First-principles data

With r2SCAN, we obtain for Sn6Ru4Sc (space group I-42m) a position of the reflectivity dip of 660 nm and a reflectance at the local minimum of the reflection spectrum of 43 %.

Calculations on In3Ca7N2 (space group Cmmm) with r2SCAN yield a position of the reflectivity dip of 650 nm and a reflectance at the local minimum of the reflection spectrum of 33 %.

Calculations on Sr4Pt2Cu (space group R-3m) with r2SCAN yield a position of the reflectivity dip of 650 nm and a reflectance at the local minimum of the reflection spectrum of 39 %.

With r2SCAN, we obtain for FeMn5V4 (space group P4/mmm) a position of the reflectivity dip of 610 nm and a reflectance at the local minimum of the reflection spectrum of 46 %.

Calculations on ZnVLa2N (space group P4/mmm) with r2SCAN yield a position of the reflectivity dip of 740 nm and a reflectance at the local minimum of the reflection spectrum of 50 %.

Calculations on AuSc2YC (space group P4/mmm) with r2SCAN yield a position of the reflectivity dip of 570 nm and a reflectance at the local minimum of the reflection spectrum of 41 %.

Calculations on Mg2Ni (space group Fddd) with r2SCAN yield a position of the reflectivity dip of 580 nm and a reflectance at the local minimum of the reflection spectrum of 54 %.

With r2SCAN, we obtain for GaTi3N (space group Pm-3m) a position of the reflectivity dip of 720 nm and a reflectance at the local minimum of the reflection spectrum of 42 %.